Computed values

| Formula | Symmetry | Case | Functional | Remark | Result |
|---|---|---|---|---|---|
| HfN | Fm-3m | Rh diffusing by the vacancy mechanism, on the N sublattice, in a pair with one N vacancy | DFT (r2SCAN) | not checked against measurements; activation energies built on it missed their lab check | migration barrier (in all three dimensions) 3.26 eV; top of the highest hop in which the guest moves (above the lowest guest-vacancy pair) 2.48 eV |
| SiC | P63mc | interstitial Cu at the double Shockley stacking fault (6,2) on (0001), 4H polytype, Zhdanov numbers counted towards the Si face, charge +1 | r2SCAN (VASP) | - | Bader charge of Cu (on the lowest site near the fault's middle) 0.3 e; shortest Cu-C distance (on the lowest site near the fault's middle) 1.962 Å |
| AlN(10-10) (clean surface) | - | surface N atom (bonded to 3 Al, and to Ti of the adsorbate; 0.1 Å above the adsorbate-free surface's top heavy atom) beside the adsorbed product of the step TiCl4 → TiCl3* + Cl*, areal coverage of 1.08 per square nanometer | r2SCAN+rVV10 | the product may have lower forms | shortest bond length N-Al 1.85 Å; longest bond length N-Al 1.98 Å; bond length N-Ti (to the adsorbate) 2.13 Å |
| SiH3Cl(ad) → SiH2Cl(ad) + H(ad) on NiSi(111) (Ni/Si-terminated) with dmap precoverage 1.9 nm⁻² | - | 1.54 nm² cell, dmap: 1-dimethylamino-2-propoxide | harmonic transition-state theory on RPBE//rev-vdW-DF2 | the layer has a lower arrangement that the search missed; the reactant is unbound in this method, so this means little | log10 of the forward rate constant in s⁻¹ (200 °C) 11.2; log10 of the forward rate constant in s⁻¹ (300 °C) 11.4; log10 of the forward rate constant in s⁻¹ (400 °C) 11.6 |
| bare amorphous Al2O3 substrate | - | N atom (bonded to 2 H and C, and to Al of the surface) of intact adsorbed aniline, areal coverage of 0.90 per square nanometer | HSE06 ΔSCF on r2SCAN+rVV10 geometries | not checked against measurements; one small patch, and a learned potential made the glass | core-level N 1s binding-energy shift (relative to N bonded to 2 H and C in gaseous aniline) 2.01 eV |
| regular Ga-O bond near the interface of HfO2 on GaN(0001) | - | 0.0 Å into the GaN from interface 1, the Ga face, (0001), of GaN against HfO2, total charge 0, reaction: among the atoms of Ga-O + H2, a step that breaks O-Hf, O-Hf, Hf-O, Hf-O, Hf-H, Hf-O, O-Hf and H-H and forms O-H, O-Hf, Hf-O, O-Hf, Hf-O, Hf-O, Hf-H and Hf-O | hybrid DFT (HSE06) | one path at one site in one model; a more direct path may be much lower; may include a change elsewhere in the stack; the top is that of the reactants' approach, before the bond breaks; not checked against measurements | energy of the transition state relative to the neutral site alone and H2 in the gas 1.14 eV |
| bare Ru(0001) | - | band of the antisymmetric Co-C stretch of CH bonded to two C and Co (one mode per cell) at the reacting site after the step CoCp(CO)2 → Co(C5H5)(CO)* + CO*, 1.0 nm² cell | rev-vdW-DF2 | not checked against measurements; the product may have lower forms | infrared intensity (per cell, field normal to the surface) 0.0 km/mol |
| amorphous GaZnO_x (Ga/Zn = 1/1) | - | H atom (of a hydroxyl; nearest O at 1.011 and 1.61 Å; its O has Ga at 1.89 Å (which has 4 O), Zn at 2.01 Å (4 O), Zn at 2.25 Å (4 O)) at interstitial H (charge +1; as a hydroxyl; nearest metals Ga at 2.3 Å, Zn at 2.4 Å, Zn at 2.5 Å, Ga at 2.7 Å and Ga at 2.8 Å) | DFT (r2SCAN) | such values missed their lab check, which had only other elements; a learned potential made the glass | quadrupole coupling C_Q of ²H 0.167 MHz; field-gradient asymmetry η 0.09 |
| individual Ag atom on the (100) surface of Mo | - | - | transition-state theory on r2SCAN+rVV10 with PBEsol's prefactor | this method missed its lab check on barriers; the slab's magnetism may be an artefact | rate per path of hopping in the second easiest direction (25 °C) 12000 s⁻¹; rate per path of hopping in the second easiest direction (100 °C) 550000 s⁻¹; rate per path of hopping in the second easiest direction (250 °C) 4.2e+07 s⁻¹; rate per path of hopping in the second easiest direction (400 °C) 4.6e+08 s⁻¹ |
| W vacancy on Si-terminated C11b WSi2(112) | - | surface atoms displaced to the lowest-energy structure found in the as-cut cell | DFT (r2SCAN) | this method missed its lab check on pure metals' adatoms; its lowest form is Si vacancy plus W vacancy plus Si adatom; a lower path may exist; may depend on the cell's size; this form of the face wouldn't be stable in equilibrium | migration barrier (along [11-1]) 4.55 eV; migration barrier counted from the lowest metastable state on its path (along [11-1]) 4.08 eV; migration barrier (across [11-1]) 4.49 eV; migration barrier counted from the lowest metastable state on its path (across [11-1]) 4.02 eV |
| substitutional In on an Hf site near the amorphous HfO2/amorphous In2O3 interface | - | at a depth of 0.4 Å in amorphous HfO2 from interface 1, 6-fold coordinated by O | HISS | one site in one model; shallow levels aren't counted | stable charge with the Fermi level at the VBM of amorphous In2O3 1 e; stable charge with the Fermi level at the CBM of amorphous In2O3 -1 e |
| β-Si3N4(0001) with 6.0 NH2 and 6.0 NH per nm² | - | etch step (*N)SnF3 + HCl(g) → *NH + SnClF3(g) (HCl breaking the last Sn-N back bond; once the site has reacted with 2 HF; Sn in place of the reacting Si atom; the site also has a dative bond to *NH; the site also has a dative bond to *NH2), 1.50 nm² cell | RPBE//r2SCAN+rVV10 | r2SCAN+rVV10 missed its lab check on barriers; a higher saddle may lie on the way; the saddle covers only a later part of the step | overall barrier (largest rise from any state to a later one, desorption included) 1.16 eV |